Computed values

r2SCAN molecular dynamics predicts that one impact of a neutral 50 eV Ar atom on Si(100)-(2×1), with one H on each dimer atom (incident along the normal, on a line that passes 0.35 Å from H 1.4 Å above the top and 0.28 Å from Si at the top, slab at 0 K, depths below the host's highest atom, negative above it) (remark: one trajectory, not a mean) has an E_kin,slab(t = 0.8 fs) of 0.00 eV, an E_kin,slab(t = 5 fs) of 0.00 eV, an E_kin,slab(t = 9.2 fs) of 0.08 eV, an E_kin,slab(t = 13.5 fs) of 1.38 eV, an E_kin,slab(t = 18 fs) of 6.59 eV and an E_kin,slab(t = 23.1 fs) of 12.35 eV.